Simulation summary

bare bixbyite Sc2O3(111), top Sc atom (originally bonded to 5 O) carrying 3 CF3COO (the surface has 3 H on its O atoms), 1.67 nm² cell by r²SCAN+rVV10 (remark: a state may be metastable) => Bader charge q of the scandium atom 2.07 e, total Bader charge of the ligands -2.49 e, displacement of the Sc atom toward the vacuum 0.09 Å, shortest Sc-surface bond distance, d_min 1.88 Å, number of remaining Sc–surface bonds 3